First-principles data

HgSnAs₂ (I4̄2d)
functional: PET-OMat-S (machine-learned potential)
formation energy per atom: 0.00 eV per atom

Sc4Zn3CuSn4 (Imm2)
functional: r²SCAN
formation energy per atom: -0.49 eV per atom

FrCsAgTlCl6 (F-43m)
functional: r²SCAN
formation energy per atom: -1.48 eV per atom

TiSi₃C₄ (P3m1)
functional: LDA
remark: doubtful: it includes the strain energy of another functional's geometry
formation energy per atom: -0.15 eV per atom

Li₃H₃As₂ (Pm)
functional: LDA
remark: doubtful: it includes the strain energy of another functional's geometry
formation energy per atom: -0.32 eV per atom

NaSnAs (P3m1)
functional: LDA
formation energy per atom: -0.31 eV per atom

Ti2VWN2 (P4mm)
functional: LDA
formation energy per atom: -0.79 eV per atom

Sc₂TiSiC (P4/mmm)
functional: MACE-MPA-0 (machine-learned potential)
formation energy per atom: -0.66 eV per atom

YPbO₂Cl (I4mm)
functional: HSE06
formation energy per atom: -2.41 eV per atom

BaMgGa₃ (I4̄m2)
functional: PBEsol
formation energy per atom: -0.42 eV per atom

Li2GeO3 (Cc)
functional: r²SCAN
formation energy per atom: -2.10 eV per atom

Sc₂PdAu (Fm3̄m)
functional: TM
formation energy per atom: -0.76 eV per atom

BaBeSnO4 (Cm)
functional: MACE-MPA-0 (machine-learned potential)
formation energy per atom: -2.37 eV per atom

TiPt2SSe5 (P3m1)
functional: vdW-DF3-opt1
formation energy per atom: -0.65 eV per atom

NbWAu₈ (Cmmm)
functional: PET-MAD-S 1.6 (machine-learned potential)
formation energy per atom: 0.04 eV per atom

Rb₃TlIn₄Se₄ (Cm)
functional: AM05
remark: doubtful: it includes the strain energy of another functional's geometry
formation energy per atom: -0.65 eV per atom

Ca₂SeTe (P4/mmm)
functional: WC
remark: doubtful: it includes the strain energy of another functional's geometry
formation energy per atom: -1.83 eV per atom

YAgNi (Imma)
functional: LDA
remark: doubtful: it includes the strain energy of another functional's geometry
formation energy per atom: -0.24 eV per atom

Au₆CdAg (Cmmm)
functional: rev-vdW-DF2
remark: doubtful: it includes the strain energy of another functional's geometry
formation energy per atom: -0.09 eV per atom

TiVCu₂Ge₄ (P4mm)
functional: PET-OMAD-S (machine-learned potential)
formation energy per atom: -0.30 eV per atom

AsVO₄ (I4₁/amd)
functional: r²SCAN
formation energy per atom: -1.74 eV per atom

Ge₂SSe (I4₁/amd)
functional: PET-MAD-S 1.6 (machine-learned potential)
formation energy per atom: -0.15 eV per atom

HgZn₃Se₄ (P4̄3m)
functional: optB86b-vdW
formation energy per atom: -0.52 eV per atom

LaYRhPd (Amm2)
functional: HSE06
remark: doubtful: it includes the strain energy of another functional's geometry
formation energy per atom: -0.96 eV per atom